First-principles data

According to TASK, near-interface H interstitial in the o-HfO2(100)/a-SiO2 stack (3.5 Å into the orthorhombic HfO2 from interface 1, bonded to 1 O at charge +1, bonded to 3 Hf at charge -1) (remark: one site in one model; a metastable level in HSE06; the H stays a proton, with its electrons on the stack's own atoms; the same calculation in HSE06 missed its lab check) has a transition level above valence band of orthorhombic HfO2 (+1/0) of 5.21 eV and a transition level above valence band of orthorhombic HfO2 (0/-1) of 1.80 eV. According to DD-PBE0 on HSE06 geometries, Ge-site Cd in rutile GeO2 (charge -1, spin 1/2, about D2h symmetry, nucleus: Ge with 6 O at 1.87 to 1.91 Å, 5.76 Å from the atom with the most spin, mean of 2 alike) (remark: the isotropic part lacks core polarization) has an isotropic ⁷³Ge hyperfine coupling a of 1.18 MHz and an axial ⁷³Ge hyperfine coupling b (A∥ = a + 2b) of -0.02 MHz. At the r²SCAN level, a Zn atom (bonded to 4 O; 2.09 Å from the defect) at an O vacancy (charge 0; the missing O was bonded to 1 Ga and 2 Zn; nearest metals Zn at 1.6 Å, Ga at 1.6 Å, Zn at 2.1 Å, Zn at 3.3 Å and Ga at 3.3 Å) in amorphous indium gallium zinc oxide with an atomic ratio of In:Ga:Zn = 1:1:2 (remark: not checked against measurements; a learned potential made the glass; includes a lasting rearrangement of the glass; with the core hole its sign may differ) shows an initial-state Zn 1s binding-energy shift (relative to its element's mean in the defect-free film) of 0.61 eV and an initial-state Zn 1s binding-energy shift (relative to the same atom without the defect) of 0.57 eV. At the PBE0-D3(BJ) on r2SCAN+rVV10 geometries level, one Ne atom in MgAl2O4 in non-crystalline form (at one cell's lowest site, centred 2.49 Å from the nearest atom of the undisturbed glass, closest contact Ne to Mg 2.50 Å) (remark: not checked against measurements; a learned potential made the glass) shows a solution energy (from the free gas, negative if bound) of 0.17 eV. According to PBEsol ΔSCF on r2SCAN+rVV10 geometries, a Hf atom (in C6H18HfN3; bonded to 3 N, and to C of the surface) of the adsorbed product of the step C-H* + Hf(NMe2)4 → C-Hf(NMe2)3* + HNMe2 on H-terminated diamond(111) surface, one H atom per outermost C atom (coverage 1.14 per nm²) (remark: not checked against measurements; the product may have lower forms; less sure, as electrons probably drifted into a level that the hole pulls down; less sure for a transition metal in a compound) has a core-level Hf 4f7/2 binding-energy shift (relative to Hf bonded to 4 N in gaseous Hf(NMe2)4) of -0.22 eV. At the r2SCAN+rVV10 level, SrZrO3 (perovskite, 8 f.u.) with Er-for-Zr substitution (×2) and O vacancy (×1) (lowest arrangement found, stress-free, space group Pm) (remark: not checked against measurements) shows an effective coordination number of Zr of 6, a largest displacement of Zr from its ideal site of 0.04 Å, a mean bond length of Er of 2.143 Å, a shortest bond of Er of 2.034 Å, an effective coordination number of Er of 4.9 and a largest displacement of Er from its ideal site of 0.13 Å. According to r²SCAN, a Ga-on-Zn antisite defect neighboring a vacancy on the In sublattice in InGaZnO4 [P2/m] (with its cations ordered, on the In site with 6 O neighbours at a mean 2.19 Å, net spin 2 μB at charge +2 and 1 μB at charge +1) (remark: the same atoms are lower as another defect; one charge would lose its carrier to a band; this method missed its lab check) has a transition level above valence band (+2/+1) of -0.13 eV and a transition level below conduction band (+2/+1) of 1.93 eV. According to DD-RSH-CAM, interstitial Pd in ceria (CeO2) (remark: a lower state may be missing; less sure for a partly filled d or f shell; r2SCAN misplaces the host's 4f levels; this method missed its lab check) has a transition level above valence band (+4/+2) of 1.59 eV, a transition level below conduction band (+4/+2) of 3.55 eV, a transition level above valence band (+2/+1) of 2.61 eV, a transition level below conduction band (+2/+1) of 2.53 eV, a transition level above valence band (+1/0) of 3.29 eV and a transition level below conduction band (+1/0) of 1.84 eV. According to r2SCAN with HSE06 band edges, Bi-site Y in orthorhombic SrBi2Ta2O9 [Cmc21] (with the pure elements as reservoirs) (remark: not checked against measurements) has a formation energy with Fermi level in mid gap of -5.95 eV and a most stable charge with Fermi level in mid gap of 0.00 e. At the r²SCAN level, an O vacancy with one H 4.0 Å away (charge 0; as H on metal; the missing O was bonded to 3 In and 1 Ga; the metals nearest to the vacant site are In at 1.8 Å, In at 1.9 Å, In at 2.5 Å, In at 3.3 Å and In at 3.4 Å) in amorphous indium gallium zinc oxide with an atomic ratio of In:Ga:Zn = 4:1:1 (remark: not checked against measurements; a learned potential made the glass; it may ionize in a larger cell; this form is never the stable one in HSE06) shows a standard deviation of the whole ESR pattern from In, Ga and H hyperfine splittings of 243.0 mT, a standard deviation of the whole ESR pattern from In, Ga and H hyperfine splittings (without the nucleus that adds most) of 163.7 mT and a participation ratio of the spin (as a share of a cell of about 170 atoms) of 0.059. According to PBE0-D3(BJ)//ωB97X-D3(BJ), the formation of RhH2F(CO)3 from RhH(CO)3 and HF by gas-phase oxidative addition (remark: the same calculation in ωB97M-V missed its lab check on activation energies) has an activation enthalpy at 298 K (from separated reactants, singlet path) of 138.6 kJ/mol. According to r²SCAN, brittle cleavage along a (001) sheet of Ni solutes occupying Mo lattice sites in MoSi2 [I4/mmm] (C11b structure, 2.44 Ni per nm² or 1 per 4 primitive cells of the plane, neutral cell, cut between atomic planes 1.33 Å apart, with Si outermost on both sides, with Ni in the crystal before cleaving) has a Bader charge of Ni of -0.19 e, a shortest Ni-Si distance of 2.571 Å and an expansion normal to the sheet of -0.04 Å. According to r2SCAN on r2SCAN+rVV10 geometries, a surface Hf atom (bonded to 3 O and 3 F, and to O of the adsorbate; 2.7 Å below the adsorbate-free surface's top heavy atom) beside intact adsorbed MeOH on amorphous HfO2 with a surface fluorine density of 6.7 nm⁻² (coverage 0.84 per nm²) (remark: one small patch, and a learned potential made the glass; the surface is metastable, as it has a lower form; a bond of the surface opens) has a Bader charge of Hf (ground state) of 2.70 e and a Bader charge of Hf (with the core hole, counting its charge) of 2.87 e. According to rev-vdW-DF2, the band of the symmetric Ru-Mo stretch of Mo bonded to two Cl and four Ru (mixed with the symmetric Mo-Cl stretch of Cl bonded to Mo and Ru; one mode per cell) at the reacting site after the step MoCl3* → MoCl2* + Cl* (earlier: MoCl5 dissociates at its bond to Cl, then the fragment gives Cl to the face) on bare Ru(0001) (1.0 nm² cell) (remark: other bonds also changed, which the equation doesn't show; the product may have lower forms) has a mean length of the stretching bonds of 2.334 Å. At the r2SCAN+rVV10 level, a short-circuited Co(0001)/wurtzite ZnO(0001)/Co(0001) capacitor (8 cation planes thick, hcp Co strained to fit the film, abrupt single-domain model, planes counted from the interface that the polarization points away from) (remark: not checked against measurements; an electrode reconstructed) shows a density of states at the Fermi level in cation plane 1 of 0.029 per eV per cation, a density of states at the Fermi level in cation plane 2 of 0.013 per eV per cation, a density of states at the Fermi level in cation plane 3 of 0.0079 per eV per cation, a density of states at the Fermi level in cation plane 4 of 0.0041 per eV per cation, a density of states at the Fermi level in cation plane 5 of 0.0019 per eV per cation and a density of states at the Fermi level in cation plane 6 of 0.0012 per eV per cation. According to HSE06, a Si vacancy near the interface of SiO2 on Si(001) under 1.5% biaxial tension (2.1 Å into the Si from interface 1, at a site bonded to 4 Si) (remark: one site in one model; shallow levels aren't counted; the defect moves or rebonds away from this site; includes a wider rearrangement of the stack; its rebonding leaves an atom further out short of a bond) has a stable charge with the Fermi level at the CBM of Si of -1 e. At the PBEsol ΔSCF on r2SCAN geometries level, Sc on Si's site next to a vacancy of C in 4H-SiC [P63mc] (4H polytype, charge -1, on the C site with 4 Si at 1.88 to 1.90 Å and the Si site with 4 C at 1.88 to 1.89 Å, atom: Si with 3 C at 1.90 to 1.91 Å, 1.9 Å from the defect) (remark: such values missed their lab check; the ground state's spin is unsure; the frozen core may make Si's shifts 10 to 20% too large) shows a core-level Si 2p binding-energy shift (relative to the same site in the perfect crystal) of -1.33 eV and a core-level Si 2p binding-energy shift (relative to the mean over Si's sites in the perfect crystal) of -1.31 eV. According to rev-vdW-DF2//r2SCAN+rVV10, the etch step (*N)SiF3 + HCl(g) + NH3(g) → *NH + NH3(g) + SiClF3(g) (HCl breaking the last Si-N back bond, with NH3 as the proton's relay; once the site has reacted with 2 HF) on β-Si3N4(0001) surface with 6.0 NH2 groups and 6.0 NH groups per nm² (1.50 nm² cell) (remark: r2SCAN+rVV10 missed its lab check on barriers; a higher saddle may lie on the way; a proton is already shared or passed in the adsorbed state) has an activation barrier (from the adsorbed state) of 1.24 eV and an overall barrier (largest rise from any state to a later one, desorption included) of 1.52 eV. According to PBEsol ΔSCF on r2SCAN+rVV10 geometries, a surface Ta atom (bonded to 10 Ta, and to O of the adsorbate; 0.1 Å above the adsorbate-free surface's top heavy atom; one of 3 alike) beside reacted N2O (split into N2 (on Ta) and O (on Ta)) on clean Ta(110) (coverage 0.81 per nm²) (remark: other products may be lower) has a core-level Ta 4f7/2 binding energy (from the Fermi level, calibrated to one measured line) of 22.26 eV and a core-level Ta 4f7/2 binding-energy shift (relative to the substrate's own line) of 0.69 eV. At the PBEsol level, the band of the symmetric Si-C stretch of CH3 bonded to Si (mixed with the symmetric Si-O stretch of O bonded to two Si; one mode per cell) at the reacting site before the step O-SiMe3* + MgCp2 → O-Mg(C5H5)* + Si(C5H5)Me3 (earlier: SiMe3(NMe2) binds at O-H and loses NMe2 as HNMe2) on α-cristobalite SiO2(101) surface with 4.9 single silanol groups per nm² (1.6 nm² cell) (remark: not checked against measurements; less sure, as it couples to atoms that were held; rough, from few k-points) shows an infrared intensity (per cell, summed over both in-plane directions) of 1.1 km/mol. According to transition-state theory on ωB97M-V//r2SCAN+rVV10 with a CCSD(T) cluster correction, the reaction Ga(CH3)3(g) + H* → Ga(CH3)2* + CH4(g) (exchange with a surface group; the two bonds swap partners) at a surface Si atom on H-passivated Si(111) (1.15 nm² cell) (remark: not checked against measurements) has a log10 of the rate of crossing the barrier in s⁻¹ (from the gas at 1 Torr, per free site, 400 °C) of -7.7, a log10 of the rate of crossing the barrier in s⁻¹ (from the gas at 1 Torr, per free site, 600 °C) of -5.9, a log10 of the rate of crossing the barrier in s⁻¹ (from the gas at 1 Torr, per free site, 800 °C) of -4.7, a log10 of the rate of crossing the barrier in s⁻¹ (from the gas at 1 Torr, per free site, 1000 °C) of -3.8, a log10 of the rate constant of crossing the barrier in s⁻¹ (from the adsorbed state, 400 °C) of 1.4 and a log10 of the rate constant of crossing the barrier in s⁻¹ (from the adsorbed state, 600 °C) of 3.8. At the ωB97X-D3(BJ) level, the formation of MoH(CH2CHCHCH2)2(OH) from Mo(CH2CHCHCH2)2 and H2O by gas-phase oxidative addition shows an activation entropy at 298 K and 1 bar (from separated reactants, singlet path) of -169.9 J/(mol K) and a zero-point contribution to the activation enthalpy (from separated reactants, singlet path) of 3.7 kJ/mol. At the r²SCAN level, Sn diffusing by the vacancy mechanism in Ni2Si [Pnma] (on Ni's site, paired with a vacancy of Ni, axes b < a < c, rich limits set by the pure elements or spontaneous vacancies, ignoring other compounds) (remark: this method missed its lab check; an upper bound; diffusion in real samples may be far faster) shows an activation energy of diffusion with equilibrium vacancies (Ni-rich) of 2.05 eV and an activation energy of diffusion with equilibrium vacancies (Si-rich) of 1.26 eV. At the rev-vdW-DF2//r2SCAN+rVV10 level, the reaction AlCl3(g) → AlCl2* + Cl* (dissociative adsorption; AlCl2 goes to the N rest atom and Cl to the In adatom) at an adatom and the nearest rest atom (bare In and bare N) on clean In-adatom InN(000-1)-(2×2) surface (1.30 nm² cell) (remark: not checked against measurements) shows an adsorption energy before reaction (negative if bound) of -3.82 eV and a reaction energy (from the separated reactants to the product) of -3.77 eV.